When orthorhombic Cs₂CuSb (Cmcm, orthorhombic) (temperature: 600, doping: 20) is calculated with scattering in proportion to the density of states in r2SCAN with spin-orbit coupling, the Seebeck coefficient α with DOS-proportional scattering at an n-type carrier density of 10²⁰ cm⁻³ and 600 K is -217 μV/K and the Seebeck coefficient at 600 K and a hole concentration of 10²⁰ cm⁻³ (scattering rate proportional to the DOS) is 300 μV/K.